Within r²SCAN+rVV10, the cesium aluminum silicide CsAlSi [P4/nmm, no. 129] is found to have a Cs-site Vzz of 1.65 ×10²¹ V/m², an EFG asymmetry (Cs) of 0.05, a modulus of the cesium nuclear quadrupole coupling e²Qq/h of 0.137 MHz, a highest ν_NQR(Cs) of 0.029 MHz, an Al-site Vzz of -0.37 ×10²¹ V/m² and an EFG asymmetry (Al) of 0.00.
Within r²SCAN+rVV10 shifted to the HSE06 gap, the francium silver gold chloride Fr2AgAuCl6 [I4/mmm, no. 139] is found to have a threshold energy for direct absorption of 10 per micrometer of 1.30 eV and a η_max of an ideal 0.5 μm thick solar cell (direct transitions only) of 30.1 %.